First-principles data

formula	symmetry	case	functional	remark	result
tetragonal BaWO4	-	point defect Cu_W, 25% Cu substitution	MS1	-	net spin moment of the cell 4.999 μB; largest spin moment on one atom 1.009 μB
Sc2GaAlN4	C2/m	(010) face, t_film = 4.6 Å	r²SCAN+SOC	doubtful: it includes the strain energy of another functional's geometry	surface energy 2.8 J/m2
MgZn2-type KAg2	-	-	SCAN+rVV10	-	density of states within about 0.4 eV of the Fermi level 0.289 states/eV per atom
Ir2Pt	I4/mmm	(100) face, t_film = 9.6 Å	optB88-vdW	doubtful: it includes the strain energy of another functional's geometry	surface energy 2.8 J/m2